TiTaCN (R-3m) by r2SCAN meta-GGA -> atomic volume 10 Å³/atom
monoclinic SnPb2MgSe4 (P2/m) by vdW-DF3-opt1 -> atomic volume 26 Å³/atom